Simulation summary

Ba₂Sr₂Y₂Cu₆O₁₃ (space group Fmm2) by r²SCAN+U => largest spin moment within a sphere 0.60 μB, mean spin splitting in the top 1 eV of filled states 0.007 eV, mean spin splitting in the bottom 1 eV of empty states 0.00 eV, best other order less best altermagnet 0.3 meV per magnetic atom
Li2C2N8·2H2O (space group P-1) by r²SCAN+rVV10 => energy of formation -0.48 eV per atom